{"formula": "Cr4AgZnSe8", "sg": "F-43m", "xc": "r2SCAN", "ΔE_f [eV per atom]": -0.75}
{"formula": "Ti2TaMo2", "sg": "R-3m", "xc": "r2SCAN", "ΔE_f [eV per atom]": -0.14}
{"formula": "Zn6SnO8", "sg": "Fm-3m", "xc": "HSE06", "ΔE_f [eV per atom]": -1.44}
{"formula": "BaLaSr2Zn", "sg": "Cmcm", "xc": "SevenNet-l3i5 (machine-learned potential)", "ΔE_f [eV per atom]": -0.05}
{"formula": "Ag7Cu3", "sg": "P4mm", "xc": "HSE06", "remark": "doubtful: it includes the strain energy of another functional's geometry", "ΔE_f [eV per atom]": 0.05}
{"formula": "AlGa4N3As2", "sg": "P1", "xc": "r2SCAN", "ΔE_f [eV per atom]": -0.45}
{"formula": "Ti4TaAl5", "sg": "P2/m", "xc": "r2SCAN", "ΔE_f [eV per atom]": -0.43}
{"formula": "In2GaTe3", "sg": "I4/mmm", "xc": "TM", "remark": "doubtful: it includes the strain energy of another functional's geometry", "ΔE_f [eV per atom]": -0.24}
{"formula": "Ti2W2AlC3", "sg": "P63mc", "xc": "AM05", "remark": "doubtful: it includes the strain energy of another functional's geometry", "ΔE_f [eV per atom]": -0.55}
{"formula": "NiAuSn4", "sg": "P2_1/c", "xc": "HSE06", "remark": "doubtful: it includes the strain energy of another functional's geometry", "ΔE_f [eV per atom]": -0.07}
{"formula": "BaCuGa3", "sg": "I4mm", "xc": "r²SCAN+D3(BJ)-ATM", "ΔE_f [eV per atom]": -0.39}
{"formula": "In3SbTe6", "sg": "Pm", "xc": "PET-MAD-S 1.6 (machine-learned potential)", "remark": "doubtful: it includes the strain energy of another functional's geometry", "ΔE_f [eV per atom]": -0.34}
{"formula": "Sc8MgZn3Ga4", "sg": "Pm-3m", "xc": "PET-OMat-S (machine-learned potential)", "ΔE_f [eV per atom]": -0.47}
{"formula": "LaGe3", "sg": "R-3m", "xc": "LDA", "remark": "doubtful: it includes the strain energy of another functional's geometry", "ΔE_f [eV per atom]": -0.47}
{"formula": "MoWPt2", "sg": "C2/m", "xc": "AM05", "remark": "doubtful: it includes the strain energy of another functional's geometry", "ΔE_f [eV per atom]": -0.31}
{"formula": "Pt2Pd2Ni5", "sg": "C2/m", "xc": "HSE06", "remark": "doubtful: it includes the strain energy of another functional's geometry", "ΔE_f [eV per atom]": -0.25}
{"formula": "La6PtSe5", "sg": "C2/m", "xc": "PBEsol", "ΔE_f [eV per atom]": -1.86}
{"formula": "Nb6Si3S3TeSe2", "sg": "P31m", "xc": "SCAN+rVV10", "remark": "doubtful: it includes the strain energy of another functional's geometry", "ΔE_f [eV per atom]": -0.64}
{"formula": "MgZrN2", "sg": "Pnma", "xc": "r2SCAN", "ΔE_f [eV per atom]": -1.57}
{"formula": "Ta2Co3Au2", "sg": "R-3m", "xc": "LDA", "remark": "doubtful: it includes the strain energy of another functional's geometry", "ΔE_f [eV per atom]": -0.16}
{"formula": "Cd4HgS3Te2", "sg": "Cm", "xc": "PBEsol", "ΔE_f [eV per atom]": -0.45}
{"formula": "Ag3Al", "sg": "C2/m", "xc": "r²SCAN+SOC", "remark": "doubtful: it includes the strain energy of another functional's geometry", "ΔE_f [eV per atom]": -0.03}
{"formula": "hexagonal vanadium disilicide", "xc": "HSE06", "remark": "doubtful: it includes the strain energy of another functional's geometry", "ΔE_f [eV per atom]": -0.54, "experiment": "formation enthalpy = -30 kcal/mol, or -0.434 eV/atom (298 K)"}
{"formula": "Ga5Ge", "sg": "Cmmm", "xc": "HSE06", "remark": "doubtful: it includes the strain energy of another functional's geometry", "ΔE_f [eV per atom]": 0.13}
{"formula": "Hf4CuGa", "sg": "P4/mcc", "xc": "optB88-vdW", "remark": "doubtful: it includes the strain energy of another functional's geometry", "ΔE_f [eV per atom]": -0.28}
{"formula": "Ir2B3", "sg": "P6_3/mmc", "xc": "r2SCAN", "ΔE_f [eV per atom]": -0.15}
{"formula": "Ni3AlZn2Ga", "sg": "C2/m", "xc": "PBEsol", "ΔE_f [eV per atom]": -0.34}
{"formula": "Zr3CoSi2", "sg": "Pnma", "xc": "r2SCAN", "ΔE_f [eV per atom]": -0.79}
{"formula": "MgRhSi2", "sg": "Cmcm", "xc": "LDA", "remark": "doubtful: it includes the strain energy of another functional's geometry", "ΔE_f [eV per atom]": -0.58}
{"formula": "CaPtPdGa2", "sg": "P4/nmm", "xc": "r2SCAN", "ΔE_f [eV per atom]": -0.89}
{"formula": "Zr2IrPtSi2", "sg": "Pmn2_1", "xc": "r2SCAN", "ΔE_f [eV per atom]": -1.22}
{"formula": "Pb3S2Te", "sg": "C2/c", "xc": "LAK", "remark": "doubtful: it includes the strain energy of another functional's geometry", "ΔE_f [eV per atom]": -0.64}